{"formula": "first transition state in the aqueous cleavage of the Si-F bond of Si(OH)3-F by acid hydrolysis with H3O⁺", "case": "2 further explicit waters, etchant at 1 mol/L, associative path; at this point: Si-O forms", "xc": "ωB97M-V/SMD//B3LYP-D4", "Si-F Wiberg bond order (bond to the leaving group)": 0.58, "intrinsic atomic orbital charge on the central Si [e]": 1.97, "intrinsic atomic orbital charge on the leaving F [e]": -0.61, "Si-O Wiberg bond order (forming bond)": 0.23}
{"formula": "second transition state in the aqueous cleavage of the Si-F bond of Si(SiH3)3-F (a cluster model of silicon after a halogen's etch) by acid hydrolysis with H3O⁺", "case": "4 further explicit waters, etchant at 1 mol/L, associative path; at this point: Si-F breaks and H transfer", "xc": "ωB97M-V/SMD//B3LYP-D4", "Si-F Wiberg bond order (bond to the leaving group)": 0.14, "intrinsic atomic orbital charge on the central Si [e]": 0.42, "intrinsic atomic orbital charge on the leaving F [e]": -0.60}